Calculated properties

crystal, symmetry, case, theory, remark, result
SiO2(101) surface (α-cristobalite) bearing 4.9 OH/nm² as single silanols, -, "reaction O-SiH(NMe2)2* + H → O-SiH(NMe2)(NMeCH2)* + H2 (hydrogen abstraction by a radical; following O-H* + SiH(NMe2)3 → O-SiH(NMe2)2* + HNMe2; the grafted Si is bonded to one O of the surface), periodic surface cell, 1.63 nm²", RPBE//r²SCAN+rVV10, not checked against measurements, "activation barrier (from the adsorbed state) 0.00 eV; transition-state energy (relative to the separated reactants) 0.08 eV; reverse barrier (from the adsorbed products) 0.56 eV; overall barrier (largest rise from any state to a later one, desorption included) 0.08 eV"
"HfO2 (polar orthorhombic, No. 29) doped with La and Ta on 6.25% and 6.25% of the cation sites respectively", -, "one Hf28La2Ta2O64 quasi-random supercell as a single-domain (001) film, equibiaxial strain of -2%, Voigt axes set with 1 on the long axis and 3 on the polarization vector counted from the fluorite structure", DFT-r2SCAN, not checked against measurements, elastic constant C11 432 GPa; elastic constant C22 414 GPa; elastic constant C33 418 GPa; elastic constant C23 156 GPa; elastic constant C13 140 GPa; elastic constant C12 190 GPa
OSG network (SiCOH) of composition Si27C18O45H54 with 1.5 silicon atoms per CH3 group, -, "reaction Si-O + HCl → Si-Cl + H-O of one molecule with one Si-O bond, at the saddle point for cleaving one typical 1.62 Å bond of a 150° Si–O–Si bridge, attacked Si center with 3 O and 1 C ligands, leaving O linked to 2 Si", r²SCAN+rVV10, the glass is a bond-switching model, Bader charge of the attacked Si 3.06 e; Bader charge of the leaving O -1.48 e; Bader charge of the molecule's Cl -0.75 e; Bader charge of the transferred H 0.66 e
c-silicon, -, "defect pair of arsenic on a lattice site and zinc on a lattice site, charge 0, spin 1/2, about Cs symmetry, nucleus: Zn with 3 Si at 2.34 to 2.42 Å and 1 As at 2.45 Å, part of the defect, 2.41 Å from the atom with the most spin", r²SCAN on HSE06 geometries, the isotropic part lacks core polarization, isotropic ⁶⁷Zn hyperfine coupling a -13.6 MHz; axial ⁶⁷Zn hyperfine coupling b (A∥ = a + 2b) 9.03 MHz
hydrogen interstitial close to the amorphous Al2O3/amorphous SiO2 interface, -, "1.5 Å from interface 2 in a-SiO2, bonded to 1 O for q = +1 and to 1 Al for q = -1", DFT-r2SCAN, "one site in one model; one charge is only metastable; the H stays a proton, with its electrons on the stack's own atoms; the same calculation in HSE06 missed its lab check", transition level above valence band of amorphous Al2O3 (+1/0) 4.39 eV
gaseous IrHCl4, -, -, PBE0-D3(BJ)//ωB97X-D3(BJ), "the singlet is spin-contaminated, so the true gap may be twice this; strong spin-orbit coupling is left out", energy of the singlet relative to the triplet 17.7 kJ/mol
C40 tantalum disilicide, #180, "(10-10)-oriented single crystal, current in the (10-10) plane at 90° to [-12-10], completely diffuse boundary scattering at the surfaces", r²SCAN + a Boltzmann size-effect model, not checked against measurements; its bulk resistivity comes from a calculation that missed its lab check, square-wire resistivity at 295 K (5 nm wide) 40.9 μΩ cm; square-wire resistivity at 295 K (10 nm wide) 30.0 μΩ cm; square-wire resistivity at 295 K (20 nm wide) 25.0 μΩ cm
Sr-doped polar orthorhombic ZrO2 (Pca2₁) with Sr on 3.12% of cation sites and charge-compensating vacancies on 1.56% of O sites, -, "one Zr31SrO63 quasi-random supercell as a single-domain (001) film, equibiaxial strain of -1%, Voigt axes set with 1 on the long axis and 3 on the polarization vector counted from the fluorite structure", DFT (LDA), not checked against measurements, elastic constant C11 409 GPa; elastic constant C22 370 GPa; elastic constant C33 374 GPa; elastic constant C23 132 GPa; elastic constant C13 138 GPa; elastic constant C12 180 GPa